{"compound": "Br2GeSr3", "space_group": "Immm, No. 71", "method": "r2SCAN+rVV10", "shear modulus [GPa]": 17.0, "Young's modulus [GPa]": 42.4, "Poisson ratio": 0.25, "density [g/cm³]": 4.12, "hydrostatic bulk modulus [GPa]": 27.0, "universal anisotropy index": 0.97}